First-principles data

HSE06 hybrid DFT run on CaTiH₆ (R3̄m, No. 166) finished: calculated band gap = 1.09 eV
DD-r2SCANH run on HgCN2 (P21/c), -1% biaxial strain in the (001) plane finished: calculated band gap = 3.63 eV
HSE06 hybrid DFT run on zirconium germanate (ZrGeO₄) (P4/nbm, No. 125) finished: calculated band gap = 5.39 eV
DFT (PBEsol) run on Pb₃SnTi₂O₉ (P4/mmm, No. 123), at p = 1.5 GPa finished: calculated band gap = 1.73 eV
rev-vdW-DF2 run on Zn₃SiSe₂F₆ (P3̄m1, No. 164) finished: calculated band gap = 2.71 eV
TM run on Rh₃IrAl₄ (P4/mmm, No. 123), at p = 5 GPa finished: calculated band gap = 0.00 eV
HSE06 hybrid DFT run on ordered In₀.₆Al₀.₄P₀.₆As₀.₄ (R3m, No. 160), under biaxial strain of -1.2% in the (0001) plane finished: calculated band gap = 1.53 eV
mTASK run on YbIn₂O₄ (C2/m, No. 12), +4.5% [0001]/[11̄00] shear strain (remark: 4f levels left out) finished: calculated band gap = 1.92 eV
HSE06 hybrid DFT run on Mo₃NP (Cmcm, No. 63), constrained to the Cr₃NP lattice finished: calculated band gap = 0.00 eV
TM run on Ti₃VB₄ (Cm, No. 8), +1.5% axial strain in the [100] direction finished: calculated band gap = 0.00 eV
PBEsol+SOC run on MnGa₂ (I4/mmm, No. 139) finished: calculated band gap = 0.00 eV
HSE06 hybrid DFT run on ordered Mg₀.₇₅Zn₀.₂₅Se₀.₂₅S₀.₅Te₀.₂₅ (Pmm2, No. 25), ordered Pmm2 structure with 57% unlike-atom pairs finished: calculated band gap = 2.27 eV
HSE06+D3(BJ) run on ordered Hf₀.₅Ti₀.₅S₁.₅Se₀.₅ (Pm, No. 6) finished: calculated band gap = 0.58 eV
HSE06 hybrid DFT run on Sc₂In₂SbTe₃ (Imm2, No. 44) finished: calculated band gap = 0.00 eV
GW (G0W0 from r2SCAN) run on coesite (SiO2) (C2/c), +0.8% biaxial strain in the (010) plane finished: calculated band gap = 8.90 eV; vs observed: unstrained SiO2 (quartz, P3121): band gap = 9.0 eV (approximate)
HSE06+D3(BJ) run on Zr₂TiPtSe₈ (P2/m, No. 10), at p = 3 GPa finished: calculated band gap = 0.00 eV
rev-vdW-DF2 run on Sn2ZrS4Te2 (P-3m1), -2.25% uniaxial strain along [11-20], other dimensions held finished: calculated band gap = 0.00 eV
HSE06+D3 run on Al2TeSe4 (C2/m) finished: calculated band gap = 2.09 eV
N12-SX run on C₅FeO₅ (C2/c, No. 15) finished: calculated band gap = 4.85 eV
HSE06 hybrid DFT run on Pb4Ge3Sn (Cmm2), +1% biaxial strain in the (100) plane finished: calculated band gap = 0.00 eV
TPSSh run on C₄H₅F₃O₃ (P1̄, No. 2), at p = 6 GPa finished: calculated band gap = 6.08 eV
DFT (PBEsol) run on indium monosulfide (InS) (Pnnm, No. 58) (remark: doubtful: it relaxed to a cell whose proportions differ from the given one's by over 8%) finished: calculated band gap = 0.78 eV; vs observed: band gap = 2.07 eV (β, orthorhombic, indirect)
DFT (PBEsol) run on hexagonal Gd2O3 (P-3m1), +1% biaxial strain in the (10-10) plane finished: calculated band gap = 2.98 eV; vs observed: unstrained Gd2O3 (Ia-3): band gap = 5.5 eV
HSE06+D3 run on GaB₃N₂As₂ (Pmm2, No. 25) finished: calculated band gap = 0.35 eV
DD-r2SCANH run on Lu₈O₈H₇F (R3m, No. 160), at p = 5 GPa finished: calculated band gap = 5.18 eV
DD-PBE0 run on TlYbBr₃ (Pm3̄m, No. 221) (remark: 4f levels left out) finished: calculated band gap = 5.21 eV
HSE06 hybrid DFT run on AuPbBi (F4̄3m, No. 216) finished: calculated band gap = 0.00 eV
GW (G0W0 from PBE) run on L12 TiPd₃ finished: calculated band gap = 0.00 eV
HSE06 hybrid DFT run on Co₃AlNi₄ (P2/m, No. 10) finished: calculated band gap = 0.00 eV
HSE06 hybrid DFT run on LiBa4Bi3O12 (Im-3m), +1% uniaxial strain along [111] (remark: doubtful: two programs disagree under PBEsol) finished: calculated band gap = 2.04 eV
HSE06 hybrid DFT run on CdAlF₅ (Immm, No. 71) finished: calculated band gap = 7.11 eV
r2SCAN+rVV10 run on C₂H₉N₄O₄Bi (Cc, No. 9) finished: calculated band gap = 3.91 eV